Simulation summary

1. Cd3Tl2Te4 [C2/c]: r²SCAN+rVV10 crystallographic density Dx 6.84 g/cm^3, E_coh 2.49 eV per atom
2. Sr2AlGeRu2O10 [P2/c]: DFT-r2SCAN crystallographic density Dx 5.20 g/cm^3, decomposition energy (negative if stable) 32 meV per atom, E_coh 5.44 eV per atom
3. RuCrO4 [I41md]: r²SCAN+U crystallographic density Dx 5.86 g/cm^3, decomposition energy (negative if stable) -1 meV per atom, density of states at the Fermi energy 0.07 per eV per atom
4. VBiO3 [Cc]: r²SCAN+U crystallographic density Dx 8.25 g/cm^3, decomposition energy (negative if stable) 56 meV per atom
5. Au3IrOF4 [P-1]: r²SCAN+rVV10 crystallographic density Dx 11.52 g/cm^3, decomposition energy (negative if stable) 31 meV per atom, E_coh 3.77 eV per atom, density of states at the Fermi energy 0.20 per eV per atom
6. GeSiN2S [C2]: r²SCAN+rVV10 crystallographic density Dx 3.66 g/cm^3, decomposition energy (negative if stable) 64 meV per atom, E_coh 5.04 eV per atom
7. Y8Si [Cmcm]: DFT-r2SCAN crystallographic density Dx 4.33 g/cm^3, decomposition energy (negative if stable) 65 meV per atom, E_coh 4.35 eV per atom, density of states at the Fermi energy 0.87 per eV per atom
8. MoLuO4 [C2/c]: r²SCAN+U crystallographic density Dx 7.90 g/cm^3, decomposition energy (negative if stable) -13 meV per atom